Calculated properties

GaP in F-43m, #216, substitutional Tl on the Ga sublattice at an anti-phase boundary on (110), after in-plane rigid-body translation from the ideal configuration, in the 0 charge state
functional: HSE06 on r2SCAN geometries (VASP)
remark: not checked against measurements; the reference site may not be converged
E$_{seg}$ at the site nearest the fault plane, negative for binding: -0.250 eV

CoSi(100) slab with one Ti atom substituted at the Si site 3.0 Å below its Co/Si-terminated surface
functional: rev-vdW-DF2
remark: this method missed its lab check on pure metals
ΔE$_{seg}$ (this site minus the equivalent site at 4.4 Å depth): -0.02 eV

TiN in Fm-3m, #225, O replacing N at the metal-centered coherent twin boundary (cations on the twin plane), (111),
functional: PBEsol on r2SCAN geometries
remark: not checked against measurements; the reference site may not be converged
E$_{seg}$ at the site nearest the fault plane, negative for binding: -0.052 eV

Ru in Fm-3m, Pb on Ru's site at the intrinsic stacking fault on (111)
functional: RPBE on rescaled r2SCAN geometries (VASP)
remark: not checked against measurements; the reference site may not be converged
E$_{seg}$ at the site nearest the fault plane, negative for binding: 0.964 eV
E$_{seg}$ at the most stable site near the fault, negative for binding: -0.068 eV

Si in P6$_3$/mmc, #194, In substituting for Si at the I3-type (T2) stacking fault on the (0001) plane, net charge -1 e
functional: r2SCAN (VASP)
remark: not checked against measurements
E$_{seg}$ at the site nearest the fault plane, negative for binding: 0.026 eV

copper incorporated at one Sc lattice site 2.6 Å beneath the ScSi(010) surface (Sc-terminated), axes c < a < b
functional: rev-vdW-DF2
remark: this method missed its lab check on pure metals; reference state: run without spin, though it may be magnetic
ΔE$_{seg}$ (this site minus the equivalent site at 4.8 Å depth): -0.01 eV

Al in Fm-3m, #225, Ca replacing Al at the peak of the γ-surface path for a 1/6[11-2] displacement on (111)
functional: PBEsol on r2SCAN geometries
remark: not checked against measurements
E$_{seg}$ at the site nearest the fault plane, negative for binding: -0.268 eV

GaN in P6$_3$mc, #186, substitutional Te solute on the N site at the (0001) growth fault (I1), net charge +1 e
functional: PBEsol on r2SCAN geometries
remark: not checked against measurements
dopant segregation energy at the site closest to the fault plane, taken from the side of the polar fault with the lower dopant energy, negative values meaning segregation is favored: 0.018 eV
minimum segregation energy over sites near the planar fault, for the side of the polar fault on which the defect has the lower energy, negative if bound to the fault: -0.035 eV

Au in Fm-3m, Mo on Au's site at the intrinsic stacking fault on (111)
functional: RPBE on r2SCAN geometries
remark: not checked against measurements
E$_{seg}$ at the site nearest the fault plane, negative for binding: 0.077 eV
E$_{seg}$ at the most stable site near the fault, negative for binding: 0.007 eV

GaAs in F-43m, #216, Fe_Ga at the (111) extrinsic stacking fault, net charge 0 e
functional: PBEsol on rescaled r2SCAN geometries (VASP)
remark: not checked against measurements
E$_{seg}$ at the site nearest the fault plane, negative for binding: -0.010 eV
E$_{seg}$ at the most stable site near the fault, negative for binding: -0.032 eV

SiC in P6$_3$mc, #186, substitutional Hf on the Si site at the (4,4) quadruple Shockley stacking fault on the (0001) plane, 4H polytype, Zhdanov notation read towards the Si face, charge state 0
functional: PBEsol on rescaled r2SCAN geometries (VASP)
remark: not checked against measurements
segregation energy E$_{seg}$ from a cubic site in the bulk to the site nearest the stacking-fault plane (negative values indicate attraction): 0.200 eV
E$_{seg}$ at the lowest-energy site near the fault (referenced to the cubic site in the bulk, negative means bound): 0.010 eV

CdTe in F-43m, #216, substitutional O on the Te site at the (111) intrinsic stacking fault, net charge 0 e
functional: PBEsol on r2SCAN geometries
remark: not checked against measurements
E$_{seg}$ at the site nearest the fault plane, negative for binding: -0.004 eV
E$_{seg}$ at the most stable site near the fault, negative for binding: -0.010 eV